Calculated properties

| Compound | Symmetry | Case | Method | Remark | Typical Hf–Hf NN distance [Å] | Typical distance d(Hf–Al) to the closest Al atom [Å] | Typical Al–Al NN distance [Å] |
|---|---|---|---|---|---|---|---|
| tetragonal Al<sub>3</sub>Hf | I4/mmm | chemical (antisite) disorder, DO22 structure, LRO = 0.00, vs. 1 when fully ordered and 0 for random site occupancy | GGA-PBEsol | a cell changed shape, which a film might not allow | 2.97 | 2.81 | 2.74 |